Calculated properties

Compound & Case & Method & Remark & ε(+1/0) − E$_{VBM}$, Si$_{0.75}$Ge$_{0.25}$ [eV] \\
\hline
interfacial Ge dangling bond (Si₂Ge back-bonds) at SiO$_2$ on unstrained Si$_{0.75}$Ge$_{0.25}$(001) & distance from interface 1 into the Si$_{0.75}$Ge$_{0.25}$: 1.4 Å & DFT-r2SCAN & one site in one model; one charge is only metastable; the same calculation in HSE06 failed its lab check on Si and SiC & -0.11 \\